Computed values

Cl-covered Si(001)-2×1, strained by −1.5% in its plane, reaction SiCl2(g) + Cl* → SiCl3* (insertion in a surface bond) at a surface Si atom, 2.29 nm² cell / transition-state theory on ωB97M-V//r2SCAN+rVV10 with a CCSD(T) cluster correction (remark: not checked against measurements) / base-10 logarithm of the per-site rate (s⁻¹, per free site) of barrier crossing from the gas at 1 Torr and 400 °C: -1.8 / base-10 logarithm of the per-site rate (s⁻¹, per free site) of barrier crossing from the gas at 1 Torr and 600 °C: -1.0 / base-10 logarithm of the per-site rate (s⁻¹, per free site) of barrier crossing from the gas at 1 Torr and 800 °C: -0.5 / base-10 logarithm of the per-site rate (s⁻¹, per free site) of barrier crossing from the gas at 1 Torr and 1000 °C: -0.2 / log k (base 10, s⁻¹) referenced to the adsorbed state, T = 400 °C: 7.1 / log k (base 10, s⁻¹) referenced to the adsorbed state, T = 600 °C: 8.1
α-quartz SiO2(0001) with 9.7 F per nm², etch step (*O)2SiF2 + ClF3(g) → (*O)SiF3 + *OClF2 (ClF3 breaking the Si-O back bond), cell area 1.44 nm² / transition-state theory on ωB97M-V//r2SCAN+rVV10 (remark: r2SCAN+rVV10 missed its lab check on barriers; a lower path may exist) / log10 of the rate per empty site in s⁻¹ for gas-phase reactant at 1 Torr crossing the barrier at 25 °C: -20.5 / log10 of the rate per empty site in s⁻¹ for gas-phase reactant at 1 Torr crossing the barrier at 250 °C: -11.8 / log10 of the rate per empty site in s⁻¹ for gas-phase reactant at 1 Torr crossing the barrier at 600 °C: -7.0 / common logarithm of the elementary-step rate constant in s⁻¹ at 25 °C, referenced to the adsorbed state: -13.5 / common logarithm of the elementary-step rate constant in s⁻¹ at 250 °C, referenced to the adsorbed state: -3.3 / common logarithm of the elementary-step rate constant in s⁻¹ at 600 °C, referenced to the adsorbed state: 2.1
Si0.5Ge0.5(100)-2×1 with one H saturating the dangling bond of each dimer atom, etch step (*GeH)(*Si)2SiH + HCl(g) → (*GeH)(*Si)SiHCl + *SiH (HCl breaking the Si-Si back bond), reactant geometry at Si: r(Si–H) = 1.49, r(Si–Si) = 2.35 and 2.36, r(Si–Ge) = 2.46 Å, scissile bond 2.36 Å, A_cell = 1.22 nm² / transition-state theory on rev-vdW-DF2//r2SCAN+rVV10 (remark: r2SCAN+rVV10 missed its lab check on barriers; a lower path may exist; one random arrangement of the alloy) / log10 reaction rate (s⁻¹ per free site, from gas, 1 Torr, 25 °C): -14.5 / log10 reaction rate (s⁻¹ per free site, from gas, 1 Torr, 250 °C): -6.9 / log10 reaction rate (s⁻¹ per free site, from gas, 1 Torr, 600 °C): -2.7 / decadic logarithm of the barrier-crossing rate constant in s⁻¹ from the adsorbed state at 25 °C: -8.0 / decadic logarithm of the barrier-crossing rate constant in s⁻¹ from the adsorbed state at 250 °C: 0.5